Zr₄FeRu₃Co₁₆ (space group No. 215)
functional: r2SCAN meta-GGA
crystal density: 8.948 g/cc
average nearest-neighbour interatomic distance: 2.516 Å
a: 6.763 Å
mean bond length at the Fe site for 16-fold coordination: 2.835 Å
mean bond length at the Ru site for 16-fold coordination: 2.836 Å

Cu2Ag4Au2Al (space group Cm)
functional: r2SCAN meta-GGA
crystal density: 11.44 g/cc
average nearest-neighbour interatomic distance: 2.714 Å
a: 11.75 Å
b lattice parameter: 3.946 Å
lattice parameter c: 8.473 Å
interaxial angle β in the conventional cell: 133.6 deg

Sr₃Au₆Zn₃Al₂Ga (space group No. 22)
functional: r2SCAN meta-GGA
crystal density: 9.085 g/cc
average nearest-neighbour interatomic distance: 2.743 Å
a: 6.161 Å
b lattice parameter: 11.39 Å
lattice parameter c: 18.38 Å
mean bond length at the Ga site for 4-fold coordination: 2.633 Å

Zr₄Ti₂Ni₉ (space group No. 8)
functional: r2SCAN meta-GGA
crystal density: 7.744 g/cc
average nearest-neighbour interatomic distance: 2.496 Å
a: 8.563 Å
b lattice parameter: 11.47 Å
lattice parameter c: 6.051 Å
interaxial angle β in the conventional cell: 134.5 deg

In8Se5S3 (space group Cm)
functional: HSE06+D3
crystal density: 5.029 g/cc
average nearest-neighbour interatomic distance: 2.566 Å
a: 13.77 Å
b lattice parameter: 7.951 Å
lattice parameter c: 9.687 Å
interaxial angle β in the conventional cell: 118.6 deg

Sr₃Au₂Sn₃Pb (space group No. 8)
functional: DFT (PBEsol)
crystal density: 7.949 g/cc
average nearest-neighbour interatomic distance: 2.933 Å
a: 11.57 Å
b lattice parameter: 4.871 Å
lattice parameter c: 9.378 Å
interaxial angle β in the conventional cell: 105.4 deg

Fe₃InSnPb (space group No. 38)
functional: r2SCAN meta-GGA
crystal density: 8.830 g/cc
average nearest-neighbour interatomic distance: 2.668 Å
mean bond length at the Sn site for 6-fold coordination: 2.732 Å
mean bond length at the Pb site for 6-fold coordination: 2.790 Å

VCr7C4O4 (space group Cm)
functional: DFT (PBEsol)
remark: doubtful: the cells may be in different spin or electronic states, so their differences needn't come from the stated change
crystal density: 6.163 g/cc
average nearest-neighbour interatomic distance: 2.013 Å
a: 19.44 Å
b lattice parameter: 2.956 Å
lattice parameter c: 5.119 Å
interaxial angle β in the conventional cell: 105.1 deg

Y5S6 (space group C2/m)
functional: r2SCAN meta-GGA
crystal density: 4.212 g/cc
average nearest-neighbour interatomic distance: 2.743 Å
a: 6.761 Å
b lattice parameter: 11.70 Å
lattice parameter c: 6.737 Å
interaxial angle β in the conventional cell: 109.5 deg

Cs₂ZnSbH (space group No. 11)
functional: DFT (PBEsol)
crystal density: 4.391 g/cc
average nearest-neighbour interatomic distance: 2.489 Å
a: 7.661 Å
b lattice parameter: 4.486 Å
lattice parameter c: 10.60 Å
interaxial angle β in the conventional cell: 109.5 deg

LaAuAl₆ (space group No. 123)
functional: r2SCAN meta-GGA
crystal density: 5.163 g/cc
average nearest-neighbour interatomic distance: 2.684 Å
a: 4.392 Å
lattice parameter c: 8.298 Å
mean bond length at the Al site for 5-fold coordination: 2.654 Å

Hf2ScPdCu2Zn3 (space group Amm2)
functional: DFT (PBEsol)
crystal density: 9.682 g/cc
average nearest-neighbour interatomic distance: 2.610 Å
mean bond length at the Sc site for 13-fold coordination: 2.917 Å

Ta₅Re₆Si (space group No. 65)
functional: r2SCAN meta-GGA
crystal density: 17.99 g/cc
average nearest-neighbour interatomic distance: 2.717 Å
a: 4.472 Å
b lattice parameter: 13.41 Å
lattice parameter c: 6.311 Å
mean bond length at the Ta site for 8-fold coordination: 2.739 Å

MnFe4Ge3 (space group Im-3m)
functional: DFT (PBEsol)
crystal density: 9.140 g/cc
average nearest-neighbour interatomic distance: 2.446 Å
a: 5.649 Å
mean bond length at the Mn site for 8-fold coordination: 2.446 Å
mean bond length at the Fe site for 8-fold coordination: 2.446 Å

BaAsP₂ (space group No. 2)
functional: HSE06 hybrid DFT
crystal density: 4.417 g/cc
average nearest-neighbour interatomic distance: 2.469 Å
a: 4.847 Å
b lattice parameter: 7.056 Å
lattice parameter c: 7.097 Å
mean bond length at the P site for 2-fold coordination: 2.216 Å

K3ScH4F2 (space group P-1)
functional: HSE06 hybrid DFT
crystal density: 1.868 g/cc
average nearest-neighbour interatomic distance: 2.204 Å
a: 6.218 Å
b lattice parameter: 6.290 Å
lattice parameter c: 6.365 Å
average F nearest-neighbor distance: 2.002 Å

Ca3SiS (space group Imma)
functional: r2SCAN meta-GGA
crystal density: 2.103 g/cc
average nearest-neighbour interatomic distance: 2.778 Å
a: 7.280 Å
b lattice parameter: 10.76 Å
lattice parameter c: 7.273 Å
mean bond length at the S site for 6-fold coordination: 2.752 Å

Mg₆Y₃ScCo₄ (space group No. 8)
functional: r2SCAN meta-GGA
crystal density: 3.928 g/cc
average nearest-neighbour interatomic distance: 2.699 Å
a: 7.347 Å
b lattice parameter: 7.644 Å
lattice parameter c: 10.60 Å
interaxial angle β in the conventional cell: 100.0 deg

Na₂ScSbS₄ (space group No. 10)
functional: DFT (PBEsol)
crystal density: 3.362 g/cc
average nearest-neighbour interatomic distance: 2.682 Å
a: 6.712 Å
b lattice parameter: 3.823 Å
lattice parameter c: 6.916 Å
interaxial angle β in the conventional cell: 108.4 deg

ZnGaAlO₄ (space group No. 74)
functional: DFT (PBEsol)
crystal density: 5.394 g/cc
average nearest-neighbour interatomic distance: 1.937 Å
a: 5.774 Å
b lattice parameter: 5.849 Å
lattice parameter c: 8.243 Å
mean bond length at the Zn site for 4-fold coordination: 1.964 Å

Ti₁₀BC₅Si₄ (space group No. 10)
functional: r2SCAN meta-GGA
crystal density: 4.385 g/cc
average nearest-neighbour interatomic distance: 2.231 Å
a: 5.335 Å
b lattice parameter: 3.076 Å
lattice parameter c: 15.38 Å
interaxial angle β in the conventional cell: 96.61 deg

MgCd₃Pt₆Si₂ (space group No. 160)
functional: r2SCAN meta-GGA
crystal density: 13.30 g/cc
average nearest-neighbour interatomic distance: 2.574 Å
a: 5.504 Å
lattice parameter c: 22.68 Å
mean bond length at the Mg site for 16-fold coordination: 3.089 Å
mean bond length at the Cd site for 16-fold coordination: 3.098 Å

Zn₂Cu₂Sn₃SiP₈ (space group No. 5)
functional: r2SCAN meta-GGA
crystal density: 4.432 g/cc
average nearest-neighbour interatomic distance: 2.325 Å
a: 7.780 Å
b lattice parameter: 11.02 Å
lattice parameter c: 7.778 Å
interaxial angle β in the conventional cell: 90.04 deg

ordered Si₀.₇₅Ge₀.₂₅O₂ (space group No. 81)
functional: HSE06 hybrid DFT
crystal density: 2.530 g/cc
average nearest-neighbour interatomic distance: 1.623 Å
a: 5.016 Å
lattice parameter c: 7.431 Å
mean bond length at the Si site for 4-fold coordination: 1.614 Å
mean bond length at the Ge site for 4-fold coordination: 1.722 Å